According to PBEsol, Hg substituting for In (site 3 of 4) in In7AlN8 (space group P-42m) (7.14% Hg) has a calculated energy separation between the highest filled and lowest empty states of 0.000 eV. According to PBEsol, Si substituting for B (site 1 of 2) in GaB2As3 (space group P3m1) (1 in 8) has a calculated energy separation between the highest filled and lowest empty states of 0.000 eV. According to r2SCAN, gallium on the germanium site (GaGe) in a sheet of germanium(II) telluride (25% Ga-doped) has a calculated energy separation between the highest filled and lowest empty states of 0.000 eV. At the HSE06 level, a neutral native hafnium interstitial (Hf_i) in Pb2HfTiO6 (space group P4mm) (cell size N_atoms = 30) shows a calculated energy separation between the highest filled and lowest empty states of 0.924 eV. According to LDA, a neutral silicon vacancy (VSi) (site 1 of 2) in Ge7Si3 (space group Cm) (cell size N_atoms = 30) has a calculated energy separation between the highest filled and lowest empty states of 0.000 eV. According to PBE, a neutral Si vacancy (site 1 of 5) in GeSi7 (space group Amm2) (32-atom cell) has a calculated energy separation between the highest filled and lowest empty states of 0.000 eV. According to PBEsol, a neutral germanium antisite on the silicon site (GeSi) (site 1 of 2) in Sn2Si3Ge5 (space group Cm) (cell size N_atoms = 30) has a calculated energy separation between the highest filled and lowest empty states of 0.183 eV and a calculated maximum bandgap in the neighbourhood of the Fermi energy of 0.294 eV. At the r2SCAN+rVV10 level, IrCo3Si4 (space group R3) shows a calculated energy separation between the highest filled and lowest empty states of 0.000 eV. At the PBEsol level, gallium on the zinc site (GaZn) (site 4 of 4) in BeZn4SeTe4 (space group Cm) (substituted fraction x = 1/12) shows a calculated energy separation between the highest filled and lowest empty states of 0.000 eV. According to PBE+D3(BJ), In4TeSeS2 (space group P3m1) has a calculated energy separation between the highest filled and lowest empty states of 0.128 eV. At the PBE level, vanadium on the tungsten site (site 1 of 3) in W3MoO12 (space group P4) (substituted fraction x = 1/6) (remark: doubtful: the moment doesn't fit the electron count, so bands are partly filled on this k-mesh) shows a calculated energy separation between the highest filled and lowest empty states of 0.000 eV. At the LDA level, SnSi5Ge6 (space group P3m1) shows a calculated energy separation between the highest filled and lowest empty states of 0.000 eV. At the PBE level, bismuth on the germanium site (BiGe) in GeSi2N4 (space group Cc) (substituted fraction x = 1/4) shows a calculated energy separation between the highest filled and lowest empty states of 0.000 eV. According to LDA, Ga6P2AsSb3 (space group Pm) has a calculated energy separation between the highest filled and lowest empty states of 0.000 eV. At the revPBE level, antimony on the tellurium site (SbTe) in PbSnSeTe (space group R3m) (14.3% Sb-doped) shows a calculated energy separation between the highest filled and lowest empty states of 0.000 eV. According to PBEsol, Pb4Sn3S2Se5 (space group C2) has a calculated energy separation between the highest filled and lowest empty states of 0.000 eV.